Calculated properties

With DFT (r2SCAN), we obtain for the (10-10) surface of Zr2Ni4InGa in P-3m1 (7.2 Å film) a D(E) averaged from about 0.2 eV below to about 0.2 eV above EF of 0.700 states/eV per atom.
With SevenNet-l3i5 (machine-learned potential), we obtain for the neutral V_Ta defect in tetragonal Ta4WRu3 in I4/mmm (32-atom cell, chemical potentials of the pure elements) an E_f of 1.7 eV.
With DFT (PBEsol), we obtain for the (001) surface of orthorhombic Cs2PdH2 in Pnnm (film thickness 8.1 Å) an electron affinity χ of 1.4 eV.
Calculations on the (010) surface of orthorhombic PtGeTe in Pca21 (film thickness 6.3 Å) with hybrid DFT (HSE06) yield a calculated band gap of 0.9 eV.
With MS0, we obtain for the (010) surface of orthorhombic Hf2TiN in Immm (film thickness 6.1 Å) (remark: doubtful: it includes the strain energy of another functional's geometry) an E_surf of 2.0 J/m^2.
With r2SCAN+D3(BJ), we obtain for the Na_Ta defect in orthorhombic Ta2O5 in Cmmm (1 out of 8) a maximum local spin moment of 0.743 μB.
With DFT (r2SCAN), we obtain for Sr12SiGe3O4 in Pm a calculated band gap of 0.6 eV.
With rev-vdW-DF2, we obtain for Pt10CdSbSi2 in I4/mmm (remark: doubtful: it includes the strain energy of another functional's geometry) an energy relative to the composition-weighted average of Pt5CdSi and Pt5SbSi in their P4/mmm forms of -40.10 meV atom⁻¹.
With hybrid DFT (HSE06), we obtain for the Ca_Au defect in A15 Nb3Au (1 out of 8) a ΔE_sub of 3.7 eV.
With r2SCAN+D3(BJ)-ATM, we obtain for the (010) surface of orthorhombic P4N6O in Pnnm (film thickness 6.9 Å) an E_surf of 1.3 J/m^2.
With AM05, we obtain for tetragonal SrMoF6 in I4/m a spin polarization P close to the Fermi level of 100 % and a maximum local spin moment of 1.533 μB.
With EAM (force field), we obtain for tetragonal CoPt2Pd2 in I4/mmm a second-order elastic constant C44 of 83.05 GPa, a Voigt-Reuss-Hill Poisson ratio ν_VRH of 0.381, a polycrystalline longitudinal sound velocity of 4.528 km/s, a polycrystalline shear wave velocity of 1.988 km/s and a Debye temperature (elastic) of 277.6 K.
Calculations on tetragonal ordered CaTa1.5Nb0.5Ru3 in I4mm with HSE12s yield a calculated band gap of 0.0 eV.
With DFT (r2SCAN), we obtain for the Mn_Ni defect (next to 6 Co, 4 Cr and 2 Ni) in orthorhombic Cr2Co3Ni3 in Pmmm (1 out of 12) (remark: doubtful: the cells may be in different spin or electronic states, so their differences needn't come from the stated change) a ΔE_sub of 0.7 eV.
Calculations on S substituting for Cl in Cs2LiRhCl6 in P-3m1 (1 in 18) with MACE-MPA-0+D3(BJ) (machine-learned potential) yield a ΔE_sub of 2.0 eV.
With HISS, we obtain for the (110) surface of monoclinic FrPbSb in C2/m (film thickness 8.6 Å) a valence band maximum below the vacuum level of 3.8 eV.
With r2SCAN+rVV10, we obtain for the (100) surface of tetragonal BaNi2SnSb in P4/nmm (film thickness 4.5 Å) a D(E) averaged from about 0.2 eV below to about 0.2 eV above EF of 0.828 states/eV per atom.
With SCAN, we obtain for the Pb_Ta defect in C15 Laves phase TaV2 (1 out of 8) a D(E) averaged from about 0.4 eV below to about 0.4 eV above EF of 1.039 states/eV per atom.
Calculations on tetragonal Sc4FeRuPd2 in P4/mmm with SevenNet-0 (machine-learned potential) yield an atomic volume of 17 Å^3/atom.
With PET-MAD-S 1.6 (machine-learned potential), we obtain for trigonal ordered Zr5Zn0.5Cd0.5Pb3 in P-31m an atomic volume of 22 Å^3/atom.
With DFT (PBEsol), we obtain for rhombohedral Ti2Fe3Sb2 in R3m a lowest optical-branch frequency at the BZ center (negative for an imaginary mode) of 134.7 cm⁻¹.
With hybrid DFT (HSE06), we obtain for the (110) surface of SrAuAg in Pnma (6.0 Å film) (remark: doubtful: it includes the strain energy of another functional's geometry) an E_surf of 0.7 J/m^2.
Calculations on the neutral V_Mg defect (next to 10 Mg and 2 Sn) in hexagonal Mg14NiSn in P-6m2 (32-atom host supercell) with rMS-RPBEl yield a D(E) averaged from about 0.4 eV below to about 0.4 eV above EF of 0.387 states/eV per atom.
With DFT (PBEsol), we obtain for the Ni_Pt defect (7-fold site) in triclinic Nb4Pt5Sn5 in P1 (1 out of 10) a ΔE_sub of 0.7 eV.